When the reaction MoBr4* + Si* → MoBr3* + SiBr* on Mo/Si-terminated tetragonal MoSi2(110) is calculated with rev-vdW-DF2, the TS Mo···Br distance (bond cleavage) is 3.72 angstrom, the TS Br···Si distance (bond formation) is 2.65 angstrom, the magnitude of the imaginary frequency at the transition state in the rigid-slab approximation is 52 cm-1, the net Bader charge of the adsorbate at the transition state is -0.94 e and the zero-point vibrational energy correction to the forward reaction barrier is -0.02 eV.
When MoO₂Br₂* dissociation to MoO₂Br* + Br* on O/Mo(110) with 10.7 O atoms/nm² (cell cross-section 1.12 nm^2) is calculated with rev-vdW-DF2 (remark: the layer has a lower arrangement that the search missed; the barrier may be too high, as the path starts above the reactants' lowest state; the layer rearranges into a higher form than its reference, and a lower one may exist), the TS Mo···Br distance (bond cleavage) is 3.23 angstrom, the magnitude of the imaginary frequency at the transition state in the rigid-slab approximation is 64 cm-1, the net Bader charge of the adsorbate at the transition state is -1.25 e and the zero-point vibrational energy correction to the forward reaction barrier is -0.03 eV.
When the elementary step MoBr₄* → MoBr₃* + Br* on β-Mo₂N(001) (Mo/N termination) is calculated with rev-vdW-DF2 (remark: it probably has a faster way to split; a reactant or product has no intact minimum), the TS Mo···Br distance (bond cleavage) is 2.85 angstrom, the magnitude of the imaginary frequency at the transition state in the rigid-slab approximation is 29 cm-1, the net Bader charge of the adsorbate at the transition state is -1.12 e and the zero-point vibrational energy correction to the forward reaction barrier is -0.02 eV.